Computed values

vapor-phase BF₂(NH₂) splitting into neutral BF₂ and NH₂ fragments
functional: r2SCAN-D4//ωB97X-D3(BJ)
remark: not checked against measurements
ΔE_diss(0 K): 5.53 eV